Relaxed structures from a DFT study of Au on Si's site at the perfect 60° dislocation in Si (Fd-3m)

They can include metastable forms and reference structures, such as a clean host or a free molecule. Learned potentials proposed many of the starting structures, and made any amorphous part.

The defect in the dipole's cell (AuSi575, charge -1), relaxed in r2SCAN:
576
Lattice="18.2425 -18.9558 -1.0481 21.6862 18.9558 0.6063 0 0 15.3992" pbc="T T T"
Si 17.625 -2.763 -0.058
Si 23.81 -0.422 -0.148
Si 25.944 0.419 -0.129
Si 19.827 -16.197 -0.004
Si 15.457 -15.438 0.033
Si 22.109 -15.394 0.013
Si 20.044 -6.726 0.05
Si 15.474 -3.6 0.004
Si 22.1 -3.568 -0.025
Si 24.308 -2.753 0.002
Si 15.632 -13.088 0.115
Si 22.277 -13.028 0.064
Si 17.84 -12.254 0.075
Si 24.549 -12.264 0.109
Si 17.887 -9.894 0.097
Si 24.596 -9.87 0.108
Si 20.098 -9.087 0.077
Si 13.494 -6.839 0.136
Si 26.845 -6.644 0.13
Si 15.636 -5.954 0.081
Si 22.256 -5.93 0.053
Si 11.29 -3.182 0.138
Si 13.533 -9.159 0.162
Si 26.85 -9.07 0.171
Si 29.095 -5.753 0.196
Si 29.1 -3.297 0.159
Si 11.333 -9.893 0.326
Si 10.886 -0.933 0.326
Si 31.54 -2.636 0.354
Si 9.12 -6.149 0.469
Si 38.794 -0.429 0.502
Si 32.25 -0.335 0.457
Si 34.515 0.392 0.515
Si 6.906 -6.797 0.586
Si 9.134 -3.861 0.579
Si 4.976 -2.739 0.747
Si 34.91 2.734 0.681
Si 30.757 3.818 0.847
Si 33.015 6.755 0.86
Si 5.425 -0.404 0.961
Si 7.701 0.316 1.032
Si 1.138 0.419 0.963
Si 30.799 6.104 0.976
Si 8.4 2.623 1.13
Si 28.595 9.848 1.114
Si 29.058 0.855 1.321
Si 10.842 3.291 1.343
Si 10.842 5.745 1.298
Si 26.452 6.775 1.299
Si 13.085 9.059 1.32
Si 26.401 9.105 1.285
Si 24.292 13.074 1.34
Si 28.628 3.11 1.41
Si 17.677 5.909 1.44
Si 24.294 5.929 1.402
Si 13.093 6.634 1.365
Si 19.888 6.707 1.438
Si 19.834 9.07 1.402
Si 15.34 9.858 1.377
Si 22.044 9.878 1.375
Si 22.087 12.238 1.391
Si 15.385 12.252 1.372
Si 17.656 13.017 1.41
Si 24.443 15.426 1.41
Si 15.626 2.724 1.502
Si 17.835 3.544 1.525
Si 24.413 3.578 1.54
Si 17.824 15.384 1.456
Si 20.105 16.187 1.468
Si 22.276 2.739 1.58
Si 13.973 -0.459 1.675
Si 20.531 -0.418 1.745
Si 16.113 0.386 1.67
Si 27.158 -0.317 1.831
Si 22.705 0.399 1.763
Si 16.514 -16.24 1.939
Si 18.753 -15.397 1.926
Si 18.752 -3.571 1.884
Si 14.372 -2.81 1.924
Si 20.936 -2.765 1.878
Si 18.931 -13.039 1.989
Si 21.169 -12.235 1.989
Si 21.219 -9.869 2.002
Si 16.794 -9.1 2.028
Si 23.456 -9.08 2.023
Si 16.734 -6.747 2.007
Si 23.417 -6.703 1.99
Si 18.918 -5.93 1.967
Si 25.651 -5.889 2.032
Si 12.359 -3.908 2.042
Si 25.538 -3.509 1.96
Si 27.778 -2.625 2.026
Si 14.579 -12.267 2.051
Si 14.61 -9.93 2.083
Si 27.974 -9.919 2.115
Si 30.228 -6.62 2.143
Si 12.431 -6.191 2.114
Si 32.517 -5.886 2.247
Si 10.233 -9.166 2.29
Si 32.641 -3.501 2.282
Si 34.984 -2.765 2.343
Si 31.217 0.683 2.304
Si 10.224 -6.865 2.355
Si 35.515 -0.438 2.433
Si 37.775 0.377 2.448
Si 5.859 -5.964 2.535
Si 8.116 -2.95 2.539
Si 5.928 -3.634 2.637
Si 33.96 3.609 2.645
Si 31.755 2.933 2.711
Si 10.84 -0.897 2.772
Si 34.059 5.938 2.753
Si 2.183 -0.391 2.888
Si 4.468 0.415 2.928
Si 8.561 -0.666 2.952
Si 4.955 2.749 2.986
Si 29.712 6.823 2.952
Si 29.694 9.127 3.017
Si 7.299 3.472 3.056
Si 7.421 5.862 3.091
Si 27.546 6.047 3.232
Si 9.709 6.602 3.199
Si 11.961 9.903 3.226
Si 25.31 9.926 3.205
Si 25.339 12.257 3.243
Si 12.151 2.625 3.325
Si 14.286 5.875 3.312
Si 23.191 6.729 3.324
Si 16.479 9.067 3.311
Si 23.134 9.083 3.294
Si 18.717 9.856 3.327
Si 18.766 12.223 3.332
Si 21.003 13.029 3.326
Si 14.4 3.493 3.393
Si 27.637 3.727 3.406
Si 21.006 5.915 3.371
Si 16.52 6.687 3.351
Si 21.178 15.389 3.382
Si 23.416 16.23 3.361
Si 12.686 0.304 3.502
Si 18.98 2.746 3.484
Si 25.553 2.793 3.46
Si 21.157 3.557 3.48
Si 17.218 -0.425 3.64
Si 19.381 0.399 3.641
Si 23.908 -0.395 3.716
Si 26.069 0.481 3.741
Si 19.826 -16.194 3.841
Si 22.106 -3.556 3.825
Si 17.632 -2.768 3.8
Si 15.48 -15.437 3.881
Si 22.104 -15.388 3.86
Si 22.275 -13.024 3.913
Si 17.846 -12.252 3.924
Si 17.89 -9.892 3.946
Si 20.101 -9.084 3.926
Si 20.048 -6.72 3.897
Si 15.638 -5.958 3.937
Si 22.261 -5.923 3.901
Si 15.485 -3.603 3.851
Si 11.216 -2.998 3.851
Si 24.321 -2.742 3.854
Si 15.638 -13.082 3.956
Si 24.546 -12.261 3.957
Si 24.594 -9.871 3.957
Si 13.544 -9.185 4.042
Si 26.849 -9.074 4.021
Si 13.509 -6.873 4.041
Si 26.839 -6.651 3.979
Si 29.09 -5.765 4.042
Si 29.082 -3.317 3.999
Si 11.337 -9.907 4.181
Si 31.511 -2.652 4.193
Si 32.096 -0.323 4.232
Si 9.132 -6.093 4.308
Si 34.429 0.398 4.328
Si 6.916 -6.75 4.431
Si 9.129 -3.794 4.405
Si 38.812 -0.436 4.359
Si 34.941 2.726 4.532
Si 5.002 -2.741 4.61
Si 30.808 3.779 4.72
Si 33.019 6.739 4.715
Si 5.524 -0.416 4.85
Si 1.131 0.424 4.809
Si 30.805 6.079 4.834
Si 7.87 0.294 4.968
Si 8.43 2.63 4.99
Si 28.597 9.897 4.964
Si 26.421 6.872 5.114
Si 26.389 9.18 5.116
Si 10.855 3.299 5.202
Si 10.847 5.749 5.153
Si 24.297 5.947 5.247
Si 13.097 6.635 5.216
Si 13.087 9.059 5.171
Si 15.342 9.854 5.229
Si 22.045 9.88 5.226
Si 15.39 12.244 5.225
Si 22.089 12.241 5.243
Si 24.297 13.072 5.192
Si 28.732 2.983 5.326
Si 17.674 5.907 5.293
Si 19.888 6.706 5.292
Si 19.833 9.071 5.255
Si 17.659 13.01 5.261
Si 17.831 15.373 5.307
Si 24.458 15.427 5.269
Si 20.107 16.183 5.317
Si 15.614 2.726 5.358
Si 22.303 2.756 5.411
Si 17.83 3.54 5.39
Si 24.448 3.592 5.366
Si 13.842 -0.501 5.5
Si 16.01 0.377 5.508
Si 20.547 -0.413 5.578
Si 22.708 0.412 5.582
Si 18.76 -3.57 5.738
Si 20.943 -2.76 5.729
Si 27.247 -0.318 5.719
Si 16.528 -16.24 5.79
Si 18.764 -15.399 5.78
Si 18.933 -13.04 5.841
Si 21.17 -12.235 5.842
Si 23.417 -6.701 5.841
Si 18.93 -5.928 5.819
Si 12.289 -3.735 5.806
Si 25.542 -3.505 5.811
Si 14.376 -2.809 5.763
Si 14.604 -12.277 5.906
Si 14.633 -9.95 5.943
Si 21.219 -9.868 5.853
Si 16.804 -9.094 5.879
Si 23.457 -9.08 5.874
Si 16.746 -6.74 5.858
Si 12.386 -6.06 5.93
Si 25.652 -5.888 5.884
Si 27.79 -2.638 5.877
Si 27.974 -9.916 5.966
Si 30.228 -6.617 5.993
Si 10.242 -9.139 6.128
Si 32.517 -5.882 6.092
Si 32.642 -3.496 6.122
Si 10.219 -6.837 6.194
Si 34.984 -2.766 6.185
Si 35.482 -0.433 6.246
Si 31.379 0.646 6.227
Si 37.761 0.38 6.28
Si 5.874 -5.945 6.393
Si 8.178 -2.943 6.414
Si 29.1 0.889 6.417
Si 5.971 -3.615 6.503
Si 34.026 3.62 6.502
Si 31.841 2.934 6.57
Si 34.084 5.948 6.606
Si 2.162 -0.391 6.722
Si 4.428 0.424 6.74
Si 4.95 2.753 6.828
Si 29.715 6.859 6.784
Si 8.763 -0.719 6.91
Si 7.296 3.485 6.897
Si 7.419 5.87 6.937
Si 29.702 9.158 6.855
Si 27.509 6.192 7.032
Si 9.707 6.607 7.049
Si 27.587 3.911 7.109
Si 23.14 9.091 7.145
Si 11.961 9.905 7.077
Si 25.315 9.94 7.066
Si 25.35 12.271 7.101
Si 12.149 2.595 7.185
Si 14.39 3.484 7.248
Si 14.282 5.869 7.165
Si 21.018 5.917 7.223
Si 16.517 6.685 7.204
Si 23.201 6.736 7.176
Si 16.477 9.063 7.164
Si 18.714 9.855 7.179
Si 18.764 12.222 7.186
Si 21 13.027 7.178
Si 21.17 15.386 7.233
Si 23.404 16.228 7.207
Si 19.017 2.752 7.336
Si 25.58 2.805 7.287
Si 21.208 3.56 7.336
Si 12.75 0.28 7.428
Si 17.224 -0.414 7.458
Si 23.832 -0.393 7.545
Si 19.402 0.403 7.475
Si 25.971 0.453 7.548
Si 17.629 -2.757 7.644
Si 19.828 -16.198 7.7
Si 15.509 -15.439 7.742
Si 22.109 -15.395 7.716
Si 15.478 -3.593 7.706
Si 22.11 -3.553 7.676
Si 24.319 -2.732 7.701
Si 15.646 -13.086 7.817
Si 22.277 -13.028 7.766
Si 24.549 -12.264 7.81
Si 17.85 -12.249 7.777
Si 17.893 -9.889 7.799
Si 24.596 -9.87 7.81
Si 20.103 -9.081 7.778
Si 13.501 -6.828 7.836
Si 20.05 -6.718 7.751
Si 26.844 -6.645 7.83
Si 15.643 -5.946 7.782
Si 22.262 -5.919 7.753
Si 11.294 -3.174 7.838
Si 13.546 -9.147 7.861
Si 26.85 -9.071 7.872
Si 29.096 -5.757 7.895
Si 29.1 -3.303 7.852
Si 11.347 -9.873 8.023
Si 31.542 -2.646 8.045
Si 10.886 -0.926 8.028
Si 32.24 -0.343 8.14
Si 9.125 -6.134 8.17
Si 38.795 -0.429 8.21
Si 34.515 0.386 8.207
Si 6.908 -6.768 8.288
Si 9.137 -3.849 8.28
Si 4.977 -2.74 8.448
Si 34.983 2.719 8.387
Si 30.832 3.855 8.508
Si 33.037 6.777 8.551
Si 5.425 -0.405 8.662
Si 7.7 0.315 8.733
Si 1.139 0.417 8.668
Si 30.822 6.14 8.666
Si 8.396 2.623 8.83
Si 28.596 9.884 8.817
Si 29.055 0.948 8.861
Si 28.68 3.21 8.992
Si 10.838 3.291 9.044
Si 10.84 5.745 8.999
Si 26.425 6.874 8.985
Si 13.085 9.059 9.021
Si 26.389 9.179 8.982
Si 24.293 13.073 9.045
Si 17.679 5.911 9.141
Si 24.306 5.947 9.102
Si 13.092 6.634 9.066
Si 19.89 6.709 9.139
Si 19.834 9.072 9.104
Si 15.34 9.857 9.079
Si 22.045 9.88 9.077
Si 15.387 12.25 9.076
Si 22.088 12.239 9.093
Si 17.657 13.016 9.113
Si 24.443 15.425 9.113
Si 15.626 2.726 9.204
Si 17.836 3.546 9.229
Si 24.533 3.601 9.235
Si 17.825 15.382 9.161
Si 20.105 16.187 9.171
Si 22.366 2.763 9.282
Si 13.974 -0.454 9.377
Si 20.557 -0.402 9.447
Si 16.114 0.39 9.372
Si 27.208 -0.272 9.492
Si 22.739 0.418 9.467
Si 18.762 -15.396 9.637
Si 18.762 -3.561 9.585
Si 14.375 -2.804 9.625
Si 20.948 -2.751 9.58
Si 16.527 -16.242 9.659
Si 18.935 -13.036 9.693
Si 14.587 -12.261 9.75
Si 21.172 -12.231 9.691
Si 21.224 -9.863 9.703
Si 16.799 -9.094 9.729
Si 23.461 -9.071 9.724
Si 16.74 -6.74 9.708
Si 23.425 -6.691 9.69
Si 18.925 -5.921 9.668
Si 25.659 -5.872 9.731
Si 12.362 -3.9 9.742
Si 25.555 -3.484 9.656
Si 27.797 -2.594 9.716
Si 14.615 -9.924 9.783
Si 27.974 -9.919 9.816
Si 30.227 -6.617 9.845
Si 12.438 -6.181 9.814
Si 32.515 -5.883 9.948
Si 31.181 0.7 9.949
Si 10.248 -9.143 9.986
Si 32.636 -3.498 9.984
Si 34.979 -2.764 10.045
Si 10.233 -6.846 10.056
Si 35.495 -0.435 10.14
Si 5.858 -5.959 10.243
Si 8.116 -2.948 10.242
Si 37.764 0.378 10.152
Si 5.927 -3.631 10.341
Si 31.82 2.92 10.338
Si 34.012 3.618 10.322
Si 34.068 5.945 10.445
Si 10.839 -0.896 10.474
Si 2.184 -0.394 10.593
Si 4.468 0.414 10.631
Si 29.733 6.877 10.634
Si 8.56 -0.665 10.653
Si 4.954 2.748 10.688
Si 29.71 9.169 10.713
Si 7.297 3.471 10.757
Si 7.421 5.861 10.792
Si 27.546 6.168 10.886
Si 9.708 6.602 10.9
Si 11.96 9.905 10.927
Si 25.309 9.934 10.926
Si 12.148 2.625 11.025
Si 27.801 3.898 11.011
Si 14.285 5.875 11.012
Si 23.195 6.73 11.026
Si 16.479 9.067 11.013
Si 23.135 9.084 10.995
Si 18.717 9.856 11.028
Si 18.766 12.223 11.035
Si 25.338 12.262 10.956
Si 21.004 13.029 11.029
Si 14.396 3.493 11.091
Si 21.012 5.917 11.07
Si 16.52 6.688 11.052
Si 21.178 15.388 11.085
Si 23.417 16.227 11.066
Si 12.685 0.304 11.203
Si 19.004 2.747 11.174
Si 25.722 2.857 11.187
Si 21.189 3.559 11.165
Si 17.224 -0.424 11.338
Si 19.39 0.4 11.338
Si 23.969 -0.356 11.415
Si 26.15 0.529 11.435
Si 22.125 -3.536 11.524
Si 17.632 -2.768 11.499
Si 19.828 -16.194 11.551
Si 15.464 -15.437 11.59
Si 22.106 -15.386 11.565
Si 22.277 -13.022 11.614
Si 17.844 -12.25 11.625
Si 17.892 -9.888 11.647
Si 20.105 -9.077 11.626
Si 20.056 -6.71 11.597
Si 15.634 -5.963 11.637
Si 22.271 -5.907 11.601
Si 15.484 -3.606 11.55
Si 11.215 -2.998 11.553
Si 24.344 -2.713 11.553
Si 15.633 -13.082 11.658
Si 24.548 -12.259 11.657
Si 24.596 -9.867 11.657
Si 13.531 -9.199 11.74
Si 26.85 -9.069 11.72
Si 13.504 -6.884 11.74
Si 26.842 -6.644 11.679
Si 29.088 -5.755 11.742
Si 29.083 -3.302 11.697
Si 11.32 -9.929 11.876
Si 31.5 -2.637 11.889
Si 32.033 -0.296 11.919
Si 9.131 -6.094 12.01
Si 34.385 0.41 12.026
Si 6.917 -6.754 12.137
Si 9.128 -3.795 12.107
Si 38.805 -0.435 12.06
Si 34.915 2.734 12.244
Si 5.001 -2.742 12.315
Si 30.75 3.705 12.255
Si 32.993 6.71 12.402
Si 1.126 0.425 12.51
Si 30.773 6.015 12.496
Si 5.526 -0.417 12.553
Si 7.87 0.293 12.671
Si 8.431 2.629 12.691
Si 28.599 9.892 12.67
Si 26.435 6.844 12.836
Si 26.398 9.16 12.831
Si 10.854 3.299 12.902
Si 10.847 5.749 12.853
Si 24.301 5.945 12.948
Si 13.096 6.636 12.916
Si 13.086 9.06 12.871
Si 15.34 9.857 12.929
Si 22.045 9.878 12.928
Si 15.387 12.248 12.926
Si 22.089 12.239 12.944
Si 24.299 13.068 12.905
Si 15.614 2.723 13.05
Au 28.637 2.877 13.01
Si 17.675 5.905 12.991
Si 19.888 6.704 12.991
Si 19.834 9.069 12.955
Si 17.657 13.011 12.962
Si 17.826 15.375 13.009
Si 24.459 15.423 12.975
Si 20.103 16.183 13.018
Si 22.331 2.757 13.095
Si 17.832 3.538 13.076
Si 24.485 3.593 13.053
Si 13.84 -0.506 13.198
Si 16.008 0.374 13.204
Si 20.561 -0.41 13.271
Si 22.727 0.413 13.275
Si 18.762 -3.569 13.436
Si 20.946 -2.758 13.427
Si 16.511 -16.237 13.496
Si 18.753 -15.397 13.482
Si 18.93 -13.038 13.541
Si 21.169 -12.233 13.541
Si 23.423 -6.693 13.54
Si 18.929 -5.928 13.517
Si 12.284 -3.746 13.505
Si 25.555 -3.486 13.512
Si 14.371 -2.817 13.462
Si 27.279 -0.268 13.452
Si 14.587 -12.28 13.603
Si 14.625 -9.954 13.642
Si 21.221 -9.865 13.552
Si 16.798 -9.097 13.578
Si 23.46 -9.075 13.573
Si 16.745 -6.742 13.557
Si 12.377 -6.075 13.63
Si 25.659 -5.875 13.583
Si 27.806 -2.607 13.583
Si 27.975 -9.914 13.664
Si 30.226 -6.611 13.693
Si 10.226 -9.168 13.827
Si 32.513 -5.871 13.791
Si 32.634 -3.48 13.822
Si 10.21 -6.86 13.893
Si 34.977 -2.758 13.884
Si 35.46 -0.423 13.939
Si 37.746 0.382 13.977
Si 31.358 0.64 13.954
Si 5.875 -5.953 14.098
Si 8.177 -2.947 14.116
Si 5.971 -3.622 14.205
Si 31.706 2.943 14.233
Si 33.931 3.631 14.185
Si 29.111 0.876 14.342
Si 34.061 5.948 14.304
Si 2.163 -0.39 14.42
Si 4.428 0.426 14.44
Si 4.954 2.754 14.529
Si 29.703 6.789 14.471
Si 29.69 9.102 14.548
Si 8.762 -0.722 14.611
Si 7.299 3.486 14.597
Si 7.421 5.872 14.636
Si 27.518 6.048 14.725
Si 9.708 6.609 14.748
Si 23.141 9.084 14.845
Si 11.961 9.909 14.776
Si 25.325 9.913 14.781
Si 25.355 12.252 14.809
Si 12.151 2.592 14.883
Si 14.393 3.481 14.943
Si 27.496 3.742 14.922
Si 14.282 5.867 14.863
Si 21.016 5.913 14.921
Si 16.516 6.683 14.901
Si 23.2 6.731 14.876
Si 16.477 9.062 14.862
Si 18.713 9.853 14.877
Si 18.762 12.22 14.884
Si 20.999 13.025 14.877
Si 21.17 15.385 14.931
Si 23.403 16.23 14.906
Si 19.006 2.747 15.02
Si 25.465 2.75 15.033
Si 21.194 3.554 15.012
Si 12.749 0.276 15.126
Si 17.221 -0.42 15.152
Si 19.399 0.398 15.166
